crystal, symmetry, method, remark, formation energy referenced to the P31m phases of Ta₂WNb₃C₃N₃ and Ta₂WMo₃C₃N₃ [meV atom⁻¹]
Ta2WNb2MoC3N3, Cm, r2SCAN+rVV10, doubtful: it includes the strain energy of another functional's geometry, -15.25